DFT results

Crystal & Case & Method & Shortest adsorbate–surface O–Cu distance [Å] & Largest Δd(C-O) on adsorption [Å] & Largest Δd(Si-O) on adsorption [Å] \\
\hline
Si(OEt)4 adsorbed on bare Cu(100) & coverage 0.99 per nm², intact & r2SCAN+rVV10 & 2.23 & 0.030 & 0.024 \\